First-principles data

Task: estimate the DFT-r2SCAN result for AgCaF₆ (space group P1̄).
Answer: average QTAIM charge of Ag 1.80 e, average QTAIM charge of Ca 1.73 e and average QTAIM charge of F -0.59 e

Q: What does DFT-r2SCAN give for TlRbGeO₂S (space group P1̄)?
A: The electron mass 13° off the [111] direction is 1.6 m_0, the electron effective mass at 18° from the normal to the bc plane is 1.8 m_0 and the electron mass 15° off the [011̄] direction is 3.1 m_0.

Task: estimate the DFT-r2SCAN result for Y₃RbF₁₀ (space group P6₃mc).
Answer: energy above the ground-state hull 0.0 meV per atom, atomization energy per atom 5.87 eV per atom and volumetric mass density 4.63 g/cm³

Q: What does DFT-r2SCAN give for Zr5SiSb3 (space group P63/mcm)?
A: The average QTAIM charge of Zr is 1.19 e, the average QTAIM charge of Si is -1.38 e and the average QTAIM charge of Sb is -1.52 e.